Simulation summary

Q: What does r2SCAN0 give for Ba4PIBr4 in Cm (remark: doubtful: it includes the strain energy of another functional's geometry)?
A: The energy of mixing ΔE_mix (reference states: Ba4PI5 and Ba4PBr5, both in space group C2/m) is 5.310 meV per atom.